First-principles data

Within HSE06, Ba2Sr2Se3Te (space group I4/mmm, tetragonal) (at 8 GPa) is found to have a calculated band gap of 2.2 eV.

Within rSCAN, SrY2S3 (space group Immm, orthorhombic) is found to have a calculated band gap of 0.0 eV.

Within HSE06, Pt3GeS4 (space group Pmm2, orthorhombic) is found to have a calculated band gap of 0.0 eV.

Within PBEsol, Sr4MgZn3Ge4 (space group C2/c, monoclinic) is found to have a calculated band gap of 0.0 eV.

Within PBE0-1/3, RbCrSe2O8 (space group P-3) (spins up-up-down) is found to have a calculated band gap of 6.7 eV.

Within HSE06, IrCo2PdGa4 (space group R-3m) is found to have a calculated band gap of 0.0 eV.

GaAl3P4 (space group Pmm2, orthorhombic) (+0.75% biaxial strain in the (100) plane) was studied in GLLB-SC, where its calculated band gap equals 2.7 eV.

CaYB2S6 (space group R-3, rhombohedral) (at 2 GPa) was studied in LDA, where its calculated band gap equals 0.0 eV.

V2IrNi2Si4 (space group P3m1, trigonal) (+2% uniaxial strain along [0001], other dimensions held) was studied in PBEsol+DMFT, where its calculated band gap equals 0.0 eV.

Within PBEsol, Ir3Fe3Pd (space group Cmcm, orthorhombic) is found to have a calculated band gap of 0.0 eV.

Within HSE06, GaAl4As4Sb (space group Imm2, orthorhombic) (+1.5% biaxial strain in the (001) plane) is found to have a calculated band gap of 1.6 eV.

Within HSE06, Ba2PrRuO6 (space group P4/mmm) (+1.5% uniaxial strain along [100]) is found to have a calculated band gap of 0.0 eV.

ScCu3O6 (space group Cmmm, orthorhombic) (-1.5% uniaxial strain along [010]) was studied in PBEsol, where its calculated band gap equals 0.0 eV.

C8H8Br4 (space group P21/c) was studied in DD-PBE0, where its calculated band gap equals 5.7 eV.

C10H7F2N3O (space group P-1) (at 0.5 GPa) was studied in HSE06+D3, where its calculated band gap equals 4.3 eV.

CCl3F3Ge (space group C2/m, monoclinic) was studied in HSEsol, where its calculated band gap equals 6.3 eV.